Task: estimate the r2SCAN meta-GGA result for Y2Pt9Al16 [Immm].
Answer: interband ε2 (3 eV) 13 and interband ε2 (5 eV) 7.8

Q: What does r2SCAN+rVV10 give for V2S [P4/nmm]?
A: The interband ε2 (0.5 eV) is 93, the interband ε2 (0.75 eV) is 56, the interband ε2 (1 eV) is 49, the interband ε2 (1.25 eV) is 32, the interband ε2 (1.5 eV) is 22 and the interband ε2 (2 eV) is 18.

Q: What does r2SCAN meta-GGA give for Mg2Pd5Au2 [#12]?
A: The interband ε2 (3 eV) is 10 and the interband ε2 (5 eV) is 4.9.

Task: estimate the r2SCAN meta-GGA result for RhCu3Al6 [#58].
Answer: interband ε2 (0.5 eV) 60, interband ε2 (0.75 eV) 35, interband ε2 (1 eV) 23, interband ε2 (1.25 eV) 22, interband ε2 (1.5 eV) 21 and interband ε2 (2 eV) 24